Cd₅S₄Se in Cm | PET-OMat-S (machine-learned potential) (remark: without LO-TO splitting) | highest Γ-point phonon frequency: 276 cm⁻¹
luzonite (Cu₃AsS₄), ε = +3% along [100], all other strain components zero | DFT-PBEsol (remark: without LO-TO splitting) | highest Γ-point phonon frequency: 311 cm⁻¹
MgB₂GeO₆ in R3̄ | MACE-MPA-0 (machine-learned potential) (remark: without LO-TO splitting) | highest Γ-point phonon frequency: 1203 cm⁻¹
Cs₂POF₅ in I4mm | DFT-r2SCAN (remark: without LO-TO splitting) | highest Γ-point phonon frequency: 1055 cm⁻¹
Pt₃PdSi₂ in Cm | PET-OMat-S (machine-learned potential) (remark: doubtful; without LO-TO splitting) | highest Γ-point phonon frequency: 344 cm⁻¹
ScCu₂Sn₃ in P6/mmm, in the ScCu₂Al₃ lattice | DFT-HSE06 (remark: without LO-TO splitting) | highest Γ-point phonon frequency: 402 cm⁻¹
TaTi3CN3 in P4mm | PET-OMat-S (machine-learned potential) (remark: without LO-TO splitting) | highest Γ-point phonon frequency: 651 cm⁻¹
SrMgSb in I4/mmm | PBEsol+D3 (remark: without LO-TO splitting) | highest Γ-point phonon frequency: 229 cm⁻¹
In4NPAs2 in P-42m | PET-MAD-S 1.6 (machine-learned potential) (remark: without LO-TO splitting) | highest Γ-point phonon frequency: 424 cm⁻¹
Nb₆Cu₃Ag in Amm2, -2.25% (010) biaxial strain | PET-OMat-S (machine-learned potential) (remark: without LO-TO splitting) | highest Γ-point phonon frequency: 252 cm⁻¹
ScMoN3 in Ama2, +4.5% biaxial strain in the (100) plane | DFT-PBEsol (remark: without LO-TO splitting) | highest Γ-point phonon frequency: 884 cm⁻¹
pyrochlore Lu₂V₂O₇, under an applied pressure of 12 GPa | MACE-MPA-0 (machine-learned potential) (remark: without LO-TO splitting) | highest Γ-point phonon frequency: 708 cm⁻¹
TlGaAl3As5 in Imm2 | SevenNet-0 (machine-learned potential) (remark: without LO-TO splitting) | highest Γ-point phonon frequency: 333 cm⁻¹
FePb₂ in I4/mcm | DFT-HSE06 (remark: doubtful; without LO-TO splitting) | highest Γ-point phonon frequency: 150 cm⁻¹
Ni₂AuSn in Fm3̄m | DFT (LDA) (remark: without LO-TO splitting) | highest Γ-point phonon frequency: 205 cm⁻¹
TaPO₅ in P4/nmm | DFT-r2SCAN (remark: without LO-TO splitting) | highest Γ-point phonon frequency: 1184 cm⁻¹
VMo₂TaS₈ in Pmm2, under +1.5% shear between [010] and [100] | r2SCAN+D3(BJ) (remark: without LO-TO splitting) | highest Γ-point phonon frequency: 430 cm⁻¹
wolframite-type ScTaO4 in P2/c, -0.75% biaxial strain in the (010) plane | DFT-r2SCAN (remark: without LO-TO splitting) | highest Γ-point phonon frequency: 838 cm⁻¹
Sr2SnS4 in P21/m | DFT-PBEsol (remark: without LO-TO splitting) | highest Γ-point phonon frequency: 376 cm⁻¹
MgY₃N in Pm3̄m, (001) biaxial strain, ε_∥ = +3%, ε_⊥ = 0 | DFT-r2SCAN (remark: without LO-TO splitting) | highest Γ-point phonon frequency: 321 cm⁻¹
zirconium dialuminide in P6/mmm | DFT-PBEsol (remark: without LO-TO splitting) | highest Γ-point phonon frequency: 409 cm⁻¹
IrPS in P2₁3, uniaxially strained by +2.4% along [001] | DFT-PBEsol (remark: without LO-TO splitting) | highest Γ-point phonon frequency: 464 cm⁻¹
AuAgCl₆ in P312 | SevenNet-0 (machine-learned potential) (remark: without LO-TO splitting) | highest Γ-point phonon frequency: 233 cm⁻¹
AgTlSe₂ in R3̄m, +2.4% (112̄0) biaxial strain | PET-MAD-S 1.6 (machine-learned potential) (remark: without LO-TO splitting) | highest Γ-point phonon frequency: 118 cm⁻¹